Nb7Mo5 [Cmmm], neutral V(Mo) (next to 8 Nb), 24 atoms/cell; r2SCAN meta-GGA; mean outward displacement of first-shell atoms from the defect site: -0.027 Å; max. displacement of host atoms: 0.028 Å
LiSnS2 [R-3m]; r2SCAN meta-GGA; near-Fermi-level density of states (DOS, window half-width ≈ 0.4 eV): 0.347 states/eV per atom
CrRh2 [P6_3/mmc], (0001)-oriented surface, film thickness 12.7 Å; HSE06 hybrid DFT; near-Fermi-level density of states (DOS, window half-width ≈ 0.2 eV): 0.617 states/eV per atom
Ti2Rh [I4/mmm], Lu(Rh), site fraction 1/9; r2SCAN meta-GGA; substitution energy E_sub: 3.92 eV
Ba2Sr6Ca [C2/m], (100)-oriented surface, film thickness 6.2 Å; r2SCAN meta-GGA; theoretical electronic band gap: 0.00 eV
Mo2RuTe4 [P-1]; DFT (PBEsol); formation enthalpy: -0.32 eV/atom
Sr2Sc2Bi2S [I4/mmm], (100)-oriented surface, film thickness 4.9 Å; DFT (PBEsol); work function: 2.62 eV
Mg2SeTe [R-3m], (11-20)-oriented surface, film thickness 10.0 Å; r2SCAN meta-GGA; E_vac − E_VBM: 4.90 eV